Within r2SCAN, a neutral Ta vacancy in TiTaN2 (I41/amd) (reconstructed, with one Ti atom moved from its own site to a site of Ta, removed Ta referred to the pure element) (remark: not checked against measurements; the real crystal is probably full of vacancies, unlike this ideal one) is found to have a defect formation enthalpy ΔHf of -0.79 eV.